{"formula": "O at the asymmetric 31° grain boundary (-5 -3 4)/(-3 2 1) in θ-CuAl2", "case": "lowest arrangement found, 3.63 solute atoms per nm²", "xc": "r2SCAN", "remark": "not checked against measurements; the solute changed the boundary's structure", "mean segregation energy per solute atom (segregated state minus most stable site in bulk CuAl₂) [eV]": -0.35}